DFT results

Compound; Space group; System; Method; Energy of cleavage [J/m^2]
TaW2S6; Cm; sheet, 1 layer; rVV10; 0.49
SnHf2S6; P-31m; 2D slab, 1 monolayer; rVV10; 0.34
SnPtS3Se; Cm; sheet, 3 layers; SevenNet-0+D3(BJ) (machine-learned potential); 0.44
HfTa2Se6; C2/m; sheet, 2 layers; r2SCAN+D3(BJ); 0.45
AlPS4 (aluminum thiophosphate); C2/m; 2D slab, thickness of 3 layers; HSE06+D3; 0.22
CoTaTe2; P2_1/c; 2D slab, thickness of 2 layers; r2SCAN+D3(BJ); 0.50
TaHfSe2Te2; C2/m; 2D slab, 1 monolayer; r2SCAN+D3(BJ); 0.40
Sb6S2Se2Te5; C2/m; 2D slab, 1 monolayer; rVV10; 0.39